Calculated properties

DFT-r2SCAN run on Al2AsN(010) surface (Cm, No. 8), 8.9 Å film finished: mean distance to the nearest neighbour = 1.999 Å, distance between the film's outermost nuclei = 8.232 Å, shortest distance between two atoms = 1.799 Å